Computed values

1. dried amorphous SiO2, with strained, exposed Si and 1.4 free OH per nm², C atom (bonded to 2 H, C and Al; one of 3 alike) of intact adsorbed AlEt3, coverage 0.69 per nm²: HSE06 ΔSCF on r2SCAN+rVV10 geometries (remark: not checked against measurements; one small patch, and a learned potential made the glass; the surface is metastable, as it has a lower form; at best metastable, as a reacted form is lower) core-level C 1s binding-energy shift (relative to C bonded to 2 H, C and Al in gaseous AlEt3) -1.14 eV